crystal  symmetry  case  theory  average outward displacement of the defect's nearest neighbors [Å]  maximum host-atom displacement Δr_max [Å]
InGa5P6  P1, triclinic  neutral P monovacancy (site 5 of 6), 24-atom cell  GGA-PBE  -0.169  0.610